{"formula": "reaction in which gaseous MoCl5 and Al(N(CH3)2)3 swap ligands to produce gaseous Mo(N(CH3)2)Cl4 and Al(N(CH3)2)2Cl", "xc": "PW6B95-D3(BJ)//ωB97X-D3(BJ)", "remark": "not checked against measurements", "reaction enthalpy ΔHr (298 K) [kJ mol⁻¹]": -119.3}
{"formula": "gas-phase protolysis Mo(CH2CHCH2)Cp(CO)2 + H2O2 → Mo(OOH)Cp(CO)2 + CH3CHCH2", "xc": "PBE0-D3(BJ)//ωB97X-D3(BJ)", "remark": "the same calculation in ωB97M-V missed its lab check on transition metals' reaction enthalpies", "reaction enthalpy ΔHr (298 K) [kJ mol⁻¹]": 39.5}